Relaxed structures from a DFT study of these cases:
- hydridodimethylaluminium adsorbed on a full inhibitor layer of butanethiol (bound by BuSH → C4H9S* + ½ H2; 5.6 per nm²) on bare TiN(100)
- the reaction [C4H9S]* + AlHMe2 → Me* + [C4H9S]AlHMe (AlHMe2 = hydridodimethylaluminium) at a full inhibitor layer of butanethiol (bound by BuSH → C4H9S* + ½ H2; 5.6 per nm²) on bare TiN(100)
- the reaction AlHMe2 → C2H6Al* + H* (by C-H scission, on the surface's metal atoms; AlHMe2 = hydridodimethylaluminium) at a full inhibitor layer of butanethiol (bound by BuSH → C4H9S* + ½ H2; 5.6 per nm²) on bare TiN(100)
- hydridodimethylaluminium adsorbed on a full inhibitor layer of butanethiol (bound by BuSH → C4H9S* + ½ H2; 5.6 per nm²), less one molecule per cell, on bare TiN(100)
- the reaction AlHMe2 → C2H6Al* + H* (by C-H scission, on the surface's metal atoms; AlHMe2 = hydridodimethylaluminium) at a full inhibitor layer of butanethiol (bound by BuSH → C4H9S* + ½ H2; 5.6 per nm²), less one molecule per cell, on bare TiN(100)
- the reaction [C4H9S]* + AlHMe2 → Me* + [C4H9S]AlHMe (AlHMe2 = hydridodimethylaluminium) at a full inhibitor layer of butanethiol (bound by BuSH → C4H9S* + ½ H2; 5.6 per nm²), less one molecule per cell, on bare TiN(100)

They can include metastable forms and reference structures, such as a clean host or a free molecule. Learned potentials proposed many of the starting structures, and made any amorphous part.

A slab (AlC42H97N80S10Ti80), relaxed in r2SCAN+rVV10 with the first 80 atoms held:
310
Lattice="13.3585 0 0 0 13.3585 0 0 0 30" pbc="T T F"
N 0 0 6
N 6.679 0 6
Ti 4.676 0.668 6
Ti 11.355 0.668 6
N 2.672 1.336 6
N 9.351 1.336 6
Ti 0.668 2.004 6
Ti 7.347 2.004 6
N 5.343 2.672 6
N 12.023 2.672 6
Ti 3.34 3.34 6
Ti 10.019 3.34 6
N 1.336 4.008 6
N 8.015 4.008 6
Ti 6.011 4.676 6
Ti 12.691 4.676 6
N 4.008 5.343 6
N 10.687 5.343 6
Ti 2.004 6.011 6
Ti 8.683 6.011 6
N 0 6.679 6
N 6.679 6.679 6
Ti 4.676 7.347 6
Ti 11.355 7.347 6
N 2.672 8.015 6
N 9.351 8.015 6
Ti 0.668 8.683 6
Ti 7.347 8.683 6
N 5.343 9.351 6
N 12.023 9.351 6
Ti 3.34 10.019 6
Ti 10.019 10.019 6
N 1.336 10.687 6
N 8.015 10.687 6
Ti 6.011 11.355 6
Ti 12.691 11.355 6
N 4.008 12.023 6
N 10.687 12.023 6
Ti 2.004 12.691 6
Ti 8.683 12.691 6
Ti 0 0 8.112
Ti 6.679 0 8.112
N 4.676 0.668 8.112
N 11.355 0.668 8.112
Ti 2.672 1.336 8.112
Ti 9.351 1.336 8.112
N 0.668 2.004 8.112
N 7.347 2.004 8.112
Ti 5.343 2.672 8.112
Ti 12.023 2.672 8.112
N 3.34 3.34 8.112
N 10.019 3.34 8.112
Ti 1.336 4.008 8.112
Ti 8.015 4.008 8.112
N 6.011 4.676 8.112
N 12.691 4.676 8.112
Ti 4.008 5.343 8.112
Ti 10.687 5.343 8.112
N 2.004 6.011 8.112
N 8.683 6.011 8.112
Ti 0 6.679 8.112
Ti 6.679 6.679 8.112
N 4.676 7.347 8.112
N 11.355 7.347 8.112
Ti 2.672 8.015 8.112
Ti 9.351 8.015 8.112
N 0.668 8.683 8.112
N 7.347 8.683 8.112
Ti 5.343 9.351 8.112
Ti 12.023 9.351 8.112
N 3.34 10.019 8.112
N 10.019 10.019 8.112
Ti 1.336 10.687 8.112
Ti 8.015 10.687 8.112
N 6.011 11.355 8.112
N 12.691 11.355 8.112
Ti 4.008 12.023 8.112
Ti 10.687 12.023 8.112
N 2.004 12.691 8.112
N 8.683 12.691 8.112
Ti 4.669 0.657 10.225
Ti 11.374 0.672 10.225
Ti 7.367 2.011 10.214
Ti 3.33 3.35 10.213
Ti 5.995 4.66 10.237
Ti 8.687 6.015 10.211
N 13.355 6.681 10.249
Ti 4.677 7.348 10.208
Ti 11.34 7.355 10.221
Ti 0.666 8.698 10.224
Ti 7.329 8.678 10.227
Ti 3.321 10.015 10.236
Ti 10.043 10.028 10.219
Ti 12.68 11.346 10.225
Ti 6.021 11.36 10.214
Ti 2.01 12.694 10.216
Ti 8.671 12.683 10.229
N 0.009 -0.001 10.277
N 6.677 0.007 10.256
N 2.669 1.339 10.261
N 9.361 1.33 10.276
Ti 0.661 2.031 10.256
N 5.345 2.658 10.274
N 12.02 2.673 10.257
Ti 10.028 3.346 10.268
N 1.327 3.999 10.284
N 8.014 4.014 10.265
Ti 12.696 4.662 10.286
N 4.002 5.35 10.256
N 10.695 5.344 10.255
Ti 1.99 5.967 10.25
N 6.676 6.668 10.262
N 2.666 7.999 10.273
N 9.339 8.03 10.255
N 5.331 9.359 10.259
N 12.026 9.351 10.256
N 1.329 10.694 10.277
N 8.019 10.676 10.262
N 4.01 12.011 10.262
N 10.683 12.031 10.256
N 7.404 2.035 12.24
N 3.39 3.374 12.222
N 8.704 6.056 12.234
Ti 0.014 6.743 12.249
N 4.715 7.38 12.225
N 6.071 11.382 12.245
N 2.071 12.715 12.237
N 4.634 0.627 12.293
N 11.4 0.666 12.258
N 0.648 1.981 12.346
N 5.935 4.634 12.277
N 1.956 5.971 12.31
N 11.325 7.374 12.265
Ti 9.332 8.068 12.35
N 7.261 8.645 12.273
N 0.703 8.687 12.3
N 3.265 9.983 12.291
N 10.074 10.051 12.264
N 12.637 11.336 12.28
N 8.611 12.656 12.278
Ti 6.676 0.015 12.378
Ti 2.695 1.327 12.375
Ti 9.359 1.292 12.358
Ti 5.358 2.636 12.366
Ti 11.974 2.641 12.371
N 9.995 3.343 12.401
Ti 8.009 4.017 12.374
N 12.678 4.706 12.439
Ti 4.006 5.374 12.377
Ti 10.649 5.381 12.356
Ti 6.683 6.647 12.367
Ti 2.694 7.995 12.353
Ti 5.329 9.365 12.361
Ti 1.311 10.705 12.389
Ti 8.018 10.668 12.358
Ti 4.026 11.99 12.365
Ti 10.687 12.027 12.378
Ti 0.03 13.345 12.393
Ti 12.031 9.344 12.462
Ti 1.412 3.934 12.662
H 9.765 6 14.21
H 0.873 4.319 14.289
S 6.472 1.304 14.53
S 2.79 2.588 14.547
Al 12.552 4.762 14.54
S 7.534 5.341 14.502
S 3.861 6.735 14.535
S 8.863 9.388 14.478
S 4.921 10.775 14.485
S 0.983 12.29 14.513
S 10.287 13.183 14.542
C 10.771 5.829 14.604
S 12.844 8.779 14.728
H 11.208 6.811 14.764
S 11.98 2.593 14.911
H 6.707 8.475 15.11
H 2.726 9.985 15.134
H 9.808 3.634 15.195
H 5.437 4.404 15.274
H 8.154 12.286 15.255
H 4.462 0.331 15.432
H 12.229 11.56 15.378
H 9.817 1.939 15.629
H 10.529 5.403 15.578
H 2.074 5.551 15.624
C 7.655 8.663 15.628
C 3.683 10.135 15.648
H 0.915 1.647 15.702
C 10.367 2.869 15.732
C 6.416 4.601 15.723
C 9.12 12.464 15.74
C 5.457 0.541 15.833
C 13.201 11.771 15.826
H 8.058 7.691 15.922
C 1.94 1.874 15.99
H 6.856 3.634 15.977
C 3.02 5.97 15.957
H 10.893 8.155 16.025
H 4.038 9.152 15.96
H 9.521 11.487 16.018
H 0.393 6.478 16.127
H 11.204 9.867 16.105
H 5.914 12.934 16.066
H 2.431 0.921 16.202
C 13.087 5.625 16.242
C 11.689 8.89 16.152
H 0.25 10.831 16.198
H 3.646 5.128 16.263
H 7.006 10.503 16.521
H 3.014 11.98 16.523
H 12.573 0.325 16.584
H 8.379 0.878 16.695
H 5.701 6.365 16.721
H 4.863 2.349 16.816
H 12.195 5.985 16.758
H 2.148 7.743 16.807
C 7.449 9.555 16.843
C 3.521 11.064 16.844
H 1.565 3.768 16.902
H 0.205 4.895 16.893
C 8.972 -0.001 16.965
C 6.319 5.493 16.953
C 13.065 12.778 16.956
C 5.391 1.425 17.069
C 2.843 6.951 17.108
C 1.967 2.799 17.196
C 10.575 3.227 17.194
H 7.314 5.884 17.187
H 4.512 11.362 17.203
H 9.96 0.365 17.267
H 11.298 4.042 17.29
H 3.803 7.445 17.302
H 8.425 9.79 17.282
H 0.699 13.074 17.303
H 6.407 1.723 17.353
H 8.863 4.498 17.354
H 2.998 2.985 17.509
H 12.907 7.762 17.54
H 5.6 8.651 17.458
C 12.351 8.7 17.509
H 1.795 10.037 17.607
H 11.022 2.371 17.713
H 13.079 9.493 17.69
H 8.538 2.827 17.759
H 11.291 11.869 17.765
C 9.275 3.628 17.876
C 6.57 8.901 17.902
H 7.333 12.298 17.872
H 3.714 0.42 17.97
H 0.162 1.975 17.996
H 4.787 4.373 17.975
C 2.757 10.401 17.982
C 12.275 12.194 18.124
C 5.788 4.765 18.181
H 1.381 5.853 18.23
H 7.02 7.949 18.197
C 8.328 12.655 18.153
C 4.723 0.736 18.255
H 3.308 9.512 18.3
C 1.157 2.241 18.361
H 6.415 3.888 18.373
C 2.361 6.299 18.4
H 10.586 7.896 18.435
H 8.908 11.759 18.403
H 12.781 11.291 18.48
H 5.27 13.173 18.483
C 11.307 8.702 18.623
H 10.734 9.636 18.585
H 1.616 1.306 18.704
H 3.03 5.473 18.66
H 5.87 10.706 18.892
H 1.96 12.198 18.911
H 11.617 0.717 18.999
C 6.363 9.762 19.14
H 7.65 1.095 19.158
H 0.458 4.092 19.248
C 2.534 11.308 19.183
H 4.077 2.511 19.332
H 5.14 6.536 19.254
C 12.11 13.148 19.299
C 8.228 0.195 19.377
C 9.467 3.946 19.352
C 5.75 5.645 19.422
H 1.57 8.082 19.35
C 4.65 1.599 19.508
C 1.016 3.198 19.536
H 10.164 4.779 19.484
C 2.266 7.269 19.57
H 7.317 10.004 19.615
H 3.485 11.645 19.604
H 13.08 0.059 19.723
H 9.219 0.515 19.709
H 6.755 5.983 19.692
H 5.645 1.898 19.845
H 8.525 4.217 19.833
H 3.235 7.719 19.801
H 9.879 3.086 19.886
H 1.989 3.526 19.912
H 5.742 9.249 19.879
C 11.926 8.529 20.003
H 1.986 10.788 19.974
H 12.471 7.584 20.068
H 11.513 12.694 20.093
H 12.637 9.332 20.216
H 7.742 13.042 20.211
H 4.169 1.06 20.327
H 5.335 5.111 20.279
H 0.481 2.726 20.363
H 1.913 6.763 20.472
H 11.169 8.536 20.789

A slab (C37H84N80S9Ti80), relaxed in r2SCAN+rVV10 with the first 80 atoms held:
290
Lattice="13.3585 0 0 0 13.3585 0 0 0 30" pbc="T T F"
N 0 0 6
N 6.679 0 6
Ti 4.676 0.668 6
Ti 11.355 0.668 6
N 2.672 1.336 6
N 9.351 1.336 6
Ti 0.668 2.004 6
Ti 7.347 2.004 6
N 5.343 2.672 6
N 12.023 2.672 6
Ti 3.34 3.34 6
Ti 10.019 3.34 6
N 1.336 4.008 6
N 8.015 4.008 6
Ti 6.011 4.676 6
Ti 12.691 4.676 6
N 4.008 5.343 6
N 10.687 5.343 6
Ti 2.004 6.011 6
Ti 8.683 6.011 6
N 0 6.679 6
N 6.679 6.679 6
Ti 4.676 7.347 6
Ti 11.355 7.347 6
N 2.672 8.015 6
N 9.351 8.015 6
Ti 0.668 8.683 6
Ti 7.347 8.683 6
N 5.343 9.351 6
N 12.023 9.351 6
Ti 3.34 10.019 6
Ti 10.019 10.019 6
N 1.336 10.687 6
N 8.015 10.687 6
Ti 6.011 11.355 6
Ti 12.691 11.355 6
N 4.008 12.023 6
N 10.687 12.023 6
Ti 2.004 12.691 6
Ti 8.683 12.691 6
Ti 0 0 8.112
Ti 6.679 0 8.112
N 4.676 0.668 8.112
N 11.355 0.668 8.112
Ti 2.672 1.336 8.112
Ti 9.351 1.336 8.112
N 0.668 2.004 8.112
N 7.347 2.004 8.112
Ti 5.343 2.672 8.112
Ti 12.023 2.672 8.112
N 3.34 3.34 8.112
N 10.019 3.34 8.112
Ti 1.336 4.008 8.112
Ti 8.015 4.008 8.112
N 6.011 4.676 8.112
N 12.691 4.676 8.112
Ti 4.008 5.343 8.112
Ti 10.687 5.343 8.112
N 2.004 6.011 8.112
N 8.683 6.011 8.112
Ti 0 6.679 8.112
Ti 6.679 6.679 8.112
N 4.676 7.347 8.112
N 11.355 7.347 8.112
Ti 2.672 8.015 8.112
Ti 9.351 8.015 8.112
N 0.668 8.683 8.112
N 7.347 8.683 8.112
Ti 5.343 9.351 8.112
Ti 12.023 9.351 8.112
N 3.34 10.019 8.112
N 10.019 10.019 8.112
Ti 1.336 10.687 8.112
Ti 8.015 10.687 8.112
N 6.011 11.355 8.112
N 12.691 11.355 8.112
Ti 4.008 12.023 8.112
Ti 10.687 12.023 8.112
N 2.004 12.691 8.112
N 8.683 12.691 8.112
Ti 4.661 0.664 10.236
Ti 11.356 0.653 10.205
Ti 0.677 1.991 10.217
Ti 7.366 2.014 10.229
N 12.019 2.675 10.234
Ti 3.353 3.35 10.228
Ti 10.002 3.366 10.232
Ti 6.005 4.672 10.243
Ti 12.679 4.697 10.229
N 10.69 5.34 10.238
Ti 1.986 5.997 10.236
Ti 8.708 6.016 10.233
Ti 11.331 7.329 10.24
Ti 4.685 7.35 10.224
Ti 0.673 8.684 10.226
Ti 7.331 8.676 10.239
Ti 3.326 10.01 10.235
Ti 10.034 10.029 10.227
Ti 12.68 11.345 10.229
Ti 6.022 11.364 10.223
Ti 2.018 12.69 10.22
Ti 8.667 12.689 10.233
N 6.674 0.015 10.268
N 2.671 1.343 10.263
N 9.357 1.337 10.27
N 5.349 2.664 10.27
N 1.33 4 10.268
N 8.008 4.022 10.274
N 4.001 5.351 10.267
N 6.685 6.672 10.274
N 13.349 6.687 10.273
N 2.672 8.002 10.268
N 9.342 8.03 10.274
N 12.025 9.339 10.267
N 5.336 9.36 10.266
N 1.33 10.691 10.267
N 8.017 10.68 10.267
N 4.012 12.013 10.268
N 10.678 12.028 10.264
N 0.006 13.344 10.258
N 11.417 0.689 12.226
Ti 12.024 2.67 12.213
N 4.604 0.637 12.286
N 0.604 1.96 12.254
N 7.419 2.045 12.269
N 3.393 3.366 12.279
N 5.941 4.644 12.294
N 1.926 5.972 12.294
N 8.74 6.051 12.265
N 11.292 7.325 12.3
N 4.728 7.379 12.259
N 0.729 8.7 12.251
N 7.274 8.654 12.296
N 3.269 9.984 12.289
N 10.079 10.056 12.253
N 12.626 11.325 12.289
N 6.068 11.392 12.259
N 2.06 12.718 12.258
N 8.62 12.671 12.302
Ti 6.675 0.035 12.375
Ti 9.368 1.327 12.375
Ti 2.649 1.366 12.367
Ti 5.357 2.653 12.372
N 10.014 3.332 12.352
Ti 1.341 3.99 12.369
Ti 8.013 4.041 12.386
N 12.705 4.664 12.354
Ti 3.995 5.359 12.376
Ti 6.679 6.663 12.388
Ti 13.335 6.695 12.357
Ti 2.679 7.986 12.367
Ti 9.339 8.055 12.375
Ti 12.054 9.345 12.384
Ti 5.33 9.374 12.375
Ti 1.332 10.709 12.378
Ti 8.016 10.685 12.372
Ti 4.021 12.005 12.368
Ti 10.674 12.061 12.368
Ti 0.019 13.321 12.357
Ti 10.701 5.338 12.538
S 10.307 0.199 14.504
S 6.223 1.435 14.512
S 2.1 2.761 14.516
S 7.547 5.466 14.518
S 3.605 6.745 14.519
S 12.938 8.282 14.535
S 8.885 9.562 14.499
S 4.906 10.773 14.51
S 0.896 12.123 14.522
C 10.958 5.054 14.642
H 13.229 1.883 14.79
H 11.013 3.979 14.853
H 11.892 5.519 14.968
H 4.029 0.589 15.072
H 2.724 9.933 15.139
H 12.083 11.241 15.093
H 5.375 4.666 15.23
H 10.12 5.458 15.214
H 6.75 8.695 15.231
H 8.135 12.801 15.234
H 1.449 5.939 15.272
H 10.781 7.499 15.266
C 0.684 2.153 15.478
C 4.952 0.776 15.633
C 13.016 11.407 15.646
C 6.35 4.798 15.71
C 2.437 6.046 15.733
C 11.571 8.102 15.719
C 7.707 8.905 15.719
C 3.672 10.096 15.665
C 9.09 12.998 15.732
H 11.161 9.106 15.846
H 0.04 10.424 15.929
H 0.99 1.221 15.959
H 6.715 3.809 15.993
H 13.272 4.092 15.996
H 2.794 5.04 15.968
H 4.041 9.115 15.973
H 5.312 13.165 15.986
H 8.119 7.95 16.058
H 9.454 12.046 16.125
H 8.544 1.601 16.417
H 4.307 2.671 16.406
C 0.198 3.164 16.503
H 7.092 10.799 16.531
H 3.028 11.951 16.528
H 11.603 2.281 16.587
H 5.82 6.669 16.624
H 12.233 13.17 16.593
C 8.927 0.666 16.842
C 4.693 1.723 16.793
H 1.81 7.824 16.758
C 6.245 5.706 16.927
C 7.527 9.86 16.89
C 3.48 11.012 16.863
C 12.758 12.254 16.88
H 12.39 6.543 16.96
C 2.367 6.909 16.985
C 11.97 7.547 17.071
H 1.017 3.417 17.185
H 2.781 0.873 17.283
H 9.909 0.895 17.27
H 5.639 1.947 17.297
C 12.366 2.629 17.292
H 7.252 5.911 17.31
H 3.38 7.222 17.264
H 8.51 10.108 17.309
H 4.46 11.265 17.284
H 0.356 12.559 17.324
H 12.76 8.173 17.503
H 1.639 10.118 17.531
H 11.007 11.143 17.463
H 7.011 13.32 17.519
H 4.397 4.88 17.647
H 10.048 6.77 17.637
H 5.66 9.039 17.574
H 11.396 4.526 17.656
C 3.709 1.142 17.801
C 7.996 0.18 17.947
H 12.68 1.749 17.864
H 0.746 5.813 17.89
C 11.945 11.486 17.919
C 5.4 5.089 18.034
C 10.769 7.507 18.013
H 10.257 8.477 17.976
C 6.65 9.267 17.987
C 2.619 10.378 17.95
H 4.114 0.206 18.201
C 11.765 3.668 18.225
C 1.733 6.188 18.172
H 12.492 10.578 18.202
H 5.822 4.116 18.31
H 7.071 8.308 18.306
H 3.074 9.432 18.26
H 8.371 12.589 18.345
H 2.333 5.304 18.415
H 2.965 3.027 18.571
H 7.513 2.158 18.696
H 10.927 3.261 18.794
C 3.401 2.097 18.945
H 12.51 4.03 18.94
H 6.089 11.156 18.903
H 1.968 12.223 18.898
H 11.069 13.206 18.911
H 4.888 6.95 19.025
C 7.862 1.193 19.075
H 1.012 7.964 19.19
C 6.507 10.188 19.191
C 2.438 11.274 19.168
C 11.645 12.312 19.162
C 5.306 5.971 19.271
C 1.614 7.077 19.403
H 4.309 2.359 19.495
H 11.682 6.236 19.516
C 11.151 7.188 19.451
H 8.825 1.364 19.562
H 3.402 11.505 19.629
H 12.569 12.64 19.644
H 2.695 1.658 19.654
H 6.294 6.139 19.707
H 2.597 7.419 19.737
H 7.48 10.379 19.654
H 7.157 0.858 19.839
H 11.809 7.96 19.857
H 1.813 10.794 19.925
H 11.071 11.741 19.895
H 4.673 5.52 20.038
H 5.855 9.754 19.952
H 10.271 7.125 20.095
H 1.145 6.548 20.234

A molecule (AlC5H13S), relaxed in r2SCAN+rVV10:
20
AlC5H13S
C -1.337 -2.421 1.866
C -1.276 -1.683 0.536
C 0.154 -1.437 0.075
C 0.267 -0.734 -1.268
S -0.468 0.957 -1.273
H -0.843 -3.394 1.8
H -0.837 -1.851 2.652
H -2.367 -2.591 2.182
H -1.797 -0.726 0.616
H -1.804 -2.258 -0.233
H 0.693 -0.857 0.832
H 0.677 -2.399 -0.009
H -0.276 -1.286 -2.038
H 1.308 -0.663 -1.581
Al 1.261 2.202 -0.845
H 2.651 1.455 -0.692
C 1.026 4.122 -0.684
H 0.008 4.441 -0.915
H 1.255 4.46 0.33
H 1.706 4.662 -1.349

A slab (AlC42H97N80S10Ti80), relaxed in r2SCAN+rVV10 with the first 80 atoms held:
310
Lattice="13.3585 0 0 0 13.3585 0 0 0 30" pbc="T T F"
N 0 0 6
N 6.679 0 6
Ti 4.676 0.668 6
Ti 11.355 0.668 6
N 2.672 1.336 6
N 9.351 1.336 6
Ti 0.668 2.004 6
Ti 7.347 2.004 6
N 5.343 2.672 6
N 12.023 2.672 6
Ti 3.34 3.34 6
Ti 10.019 3.34 6
N 1.336 4.008 6
N 8.015 4.008 6
Ti 6.011 4.676 6
Ti 12.691 4.676 6
N 4.008 5.343 6
N 10.687 5.343 6
Ti 2.004 6.011 6
Ti 8.683 6.011 6
N 0 6.679 6
N 6.679 6.679 6
Ti 4.676 7.347 6
Ti 11.355 7.347 6
N 2.672 8.015 6
N 9.351 8.015 6
Ti 0.668 8.683 6
Ti 7.347 8.683 6
N 5.343 9.351 6
N 12.023 9.351 6
Ti 3.34 10.019 6
Ti 10.019 10.019 6
N 1.336 10.687 6
N 8.015 10.687 6
Ti 6.011 11.355 6
Ti 12.691 11.355 6
N 4.008 12.023 6
N 10.687 12.023 6
Ti 2.004 12.691 6
Ti 8.683 12.691 6
Ti 0 0 8.112
Ti 6.679 0 8.112
N 4.676 0.668 8.112
N 11.355 0.668 8.112
Ti 2.672 1.336 8.112
Ti 9.351 1.336 8.112
N 0.668 2.004 8.112
N 7.347 2.004 8.112
Ti 5.343 2.672 8.112
Ti 12.023 2.672 8.112
N 3.34 3.34 8.112
N 10.019 3.34 8.112
Ti 1.336 4.008 8.112
Ti 8.015 4.008 8.112
N 6.011 4.676 8.112
N 12.691 4.676 8.112
Ti 4.008 5.343 8.112
Ti 10.687 5.343 8.112
N 2.004 6.011 8.112
N 8.683 6.011 8.112
Ti 0 6.679 8.112
Ti 6.679 6.679 8.112
N 4.676 7.347 8.112
N 11.355 7.347 8.112
Ti 2.672 8.015 8.112
Ti 9.351 8.015 8.112
N 0.668 8.683 8.112
N 7.347 8.683 8.112
Ti 5.343 9.351 8.112
Ti 12.023 9.351 8.112
N 3.34 10.019 8.112
N 10.019 10.019 8.112
Ti 1.336 10.687 8.112
Ti 8.015 10.687 8.112
N 6.011 11.355 8.112
N 12.691 11.355 8.112
Ti 4.008 12.023 8.112
Ti 10.687 12.023 8.112
N 2.004 12.691 8.112
N 8.683 12.691 8.112
Ti 4.665 0.657 10.23
Ti 11.373 0.676 10.226
Ti 0.655 1.995 10.233
Ti 7.366 2.011 10.219
Ti 3.35 3.335 10.205
Ti 6 4.664 10.237
Ti 12.687 4.668 10.229
N 10.687 5.35 10.249
Ti 1.989 6.006 10.231
Ti 8.685 6.023 10.218
Ti 4.68 7.35 10.213
Ti 11.361 7.365 10.232
Ti 0.651 8.684 10.242
Ti 7.327 8.679 10.231
Ti 3.311 10.008 10.248
Ti 10.048 10.021 10.229
Ti 12.681 11.342 10.238
Ti 6.018 11.362 10.217
Ti 2.013 12.697 10.219
Ti 8.674 12.689 10.235
N 6.677 0.008 10.261
N 2.669 1.338 10.265
N 9.362 1.33 10.277
N 5.351 2.658 10.271
N 12.02 2.677 10.254
Ti 10.022 3.334 10.263
N 1.338 3.995 10.262
N 8.017 4.016 10.268
N 4.001 5.348 10.256
N 6.676 6.669 10.263
N 13.355 6.675 10.257
N 2.662 8.006 10.275
N 9.344 8.03 10.265
N 12.028 9.35 10.262
N 5.328 9.361 10.264
N 1.324 10.689 10.288
N 8.02 10.678 10.264
N 4.008 12.008 10.266
N 10.683 12.032 10.265
N 0.004 13.349 10.27
N 7.411 2.04 12.242
N 3.386 3.365 12.218
N 8.713 6.059 12.239
N 4.714 7.375 12.23
N 6.069 11.385 12.249
N 2.067 12.714 12.239
N 4.62 0.634 12.299
N 11.415 0.692 12.258
N 0.644 1.975 12.31
Ti 1.368 3.959 12.321
N 5.928 4.635 12.273
N 12.691 4.667 12.288
Ti 10.683 5.37 12.293
N 1.969 5.965 12.28
N 11.341 7.36 12.29
N 7.257 8.643 12.274
N 0.688 8.67 12.342
N 3.254 9.98 12.296
N 10.079 10.053 12.268
N 12.637 11.338 12.286
N 8.613 12.659 12.285
Ti 0.022 0.013 12.391
Ti 6.679 0.02 12.377
Ti 9.373 1.309 12.371
Ti 2.679 1.35 12.413
Ti 5.351 2.641 12.369
Ti 12.009 2.702 12.394
N 10.003 3.35 12.406
Ti 8.016 4.024 12.375
Ti 3.995 5.364 12.378
Ti 0.02 6.628 12.358
Ti 6.681 6.65 12.371
Ti 2.668 7.983 12.367
Ti 9.33 8.063 12.365
Ti 5.322 9.367 12.365
Ti 1.306 10.719 12.396
Ti 8.01 10.676 12.361
Ti 4.022 12.002 12.369
Ti 10.687 12.025 12.375
Ti 12.043 9.325 12.521
H 9.817 5.735 14.233
H 0.242 6.066 14.195
S 6.417 1.351 14.514
S 7.503 5.369 14.491
S 3.79 6.761 14.533
S 8.826 9.448 14.467
S 4.897 10.797 14.485
S 0.961 12.405 14.532
S 10.287 13.309 14.509
S 2.636 2.719 14.568
H 10.703 7.193 14.685
C 10.64 6.119 14.844
S 12.709 8.967 14.839
S 12.146 3.074 14.931
H 6.665 8.55 15.111
H 2.684 10.034 15.113
Al 12.437 5.393 15.171
H 8.141 12.43 15.198
H 9.874 3.858 15.284
H 5.396 4.464 15.288
H 4.362 0.432 15.379
H 12.202 11.738 15.427
H 10.043 2.125 15.503
C 7.619 8.731 15.621
C 3.638 10.172 15.635
C 10.491 3.086 15.742
C 6.387 4.64 15.719
H 1.93 5.709 15.664
C 9.102 12.603 15.695
C 5.36 0.606 15.794
H 0.856 1.699 15.801
H 10.197 5.96 15.836
H 8.02 7.757 15.912
H 3.977 9.184 15.948
C 13.172 11.96 15.871
C 1.873 1.989 16.05
H 6.815 3.665 15.961
C 2.927 6.031 15.964
H 9.492 11.625 15.982
H 5.787 12.984 16.02
H 10.742 8.46 16.136
H 3.49 5.131 16.221
C 11.544 9.194 16.233
H 11.072 10.175 16.152
H 2.429 1.076 16.279
H 0.216 11.03 16.272
H 7.005 10.583 16.512
H 2.975 12.019 16.507
H 12.53 0.529 16.59
H 8.37 1.028 16.627
H 4.768 2.401 16.805
H 5.691 6.391 16.758
C 7.434 9.629 16.835
C 3.475 11.1 16.831
C 8.941 0.14 16.915
H 1.381 3.874 16.927
H 2.126 7.769 16.944
C 5.307 1.479 17.04
C 6.334 5.529 16.956
C 12.891 5.771 17.044
C 13.029 12.992 16.978
H 7.333 5.936 17.142
H 0.322 6.513 17.128
C 2.872 6.991 17.148
H 9.926 0.488 17.243
C 1.878 2.952 17.229
C 10.607 3.28 17.244
H 3.832 7.51 17.238
H 4.464 11.393 17.197
H 6.325 1.779 17.31
H 8.416 9.851 17.267
H 0.66 13.301 17.32
H 8.868 4.514 17.431
H 2.906 3.23 17.485
H 11.304 4.086 17.474
H 12.004 6.176 17.543
H 5.571 8.766 17.468
H 13.198 4.891 17.606
H 12.785 8.102 17.606
C 12.217 9.028 17.584
H 1.746 10.063 17.581
H 11.036 2.378 17.692
H 8.55 2.815 17.697
H 12.941 9.825 17.75
H 11.268 12.072 17.809
H 7.257 12.466 17.765
C 9.273 3.61 17.899
C 6.551 8.995 17.902
H 3.658 0.447 17.964
C 2.7 10.44 17.964
H 4.869 4.395 18.052
C 8.254 12.789 18.076
C 4.665 0.777 18.233
H 0.151 2.107 18.165
C 5.88 4.785 18.204
H 6.983 8.034 18.196
C 12.247 12.419 18.16
H 6.515 3.905 18.345
H 3.255 9.56 18.298
H 8.806 11.872 18.311
C 1.176 2.363 18.448
H 1.681 5.682 18.373
C 2.57 6.299 18.475
H 10.474 8.214 18.546
H 12.768 11.532 18.526
H 5.229 13.222 18.454
H 1.662 1.417 18.715
H 3.383 5.611 18.713
C 11.202 9.016 18.722
H 10.63 9.952 18.717
H 5.9 10.82 18.888
H 1.883 12.243 18.864
H 11.557 0.932 19.046
H 7.615 1.22 19.126
C 6.374 9.867 19.137
C 2.457 11.358 19.154
C 12.07 0.012 19.335
C 8.154 0.292 19.325
H 4.027 2.554 19.302
H 5.32 6.55 19.341
C 9.415 3.821 19.4
H 1.555 7.971 19.412
C 4.599 1.643 19.483
H 0.539 4.159 19.502
C 5.929 5.65 19.455
H 10.065 4.674 19.614
C 2.368 7.273 19.627
H 7.338 10.091 19.602
H 3.401 11.704 19.583
H 9.146 0.562 19.693
C 1.144 3.267 19.675
H 6.953 5.974 19.661
H 13.036 0.296 19.758
H 5.596 1.943 19.814
H 3.268 7.866 19.817
H 9.859 2.943 19.877
H 8.451 4.005 19.878
H 5.749 9.373 19.886
H 1.901 10.845 19.942
H 2.145 3.599 19.959
H 12.41 7.872 20.108
C 11.867 8.821 20.078
H 11.486 12.9 20.129
H 7.628 13.129 20.129
H 4.12 1.11 20.308
H 5.566 5.109 20.331
H 12.589 9.618 20.277
H 0.714 2.741 20.53
H 2.12 6.744 20.55
H 11.14 8.818 20.891
